* Ni2AlO4 in I41/amd: PBE (remark: not the ground state) formation energy -1.46 eV/atom
* GaTlTeSe in Ama2: PBE (remark: doubtful: it includes the strain energy of another functional's geometry) formation energy -0.44 eV/atom
* NiCo2Fe3 in P-3m1: SevenNet-0 (machine-learned potential) formation energy -0.03 eV/atom
* Sn3Cu2Ag10Sb in Pm: MACE-MPA-0 (machine-learned potential) formation energy 0.02 eV/atom